DFT-PBEsol run on gadolinium dicarbide (space group C2/c) finished: mean bond length between the Gd site and its 10 nearest neighbours = 2.652 angstrom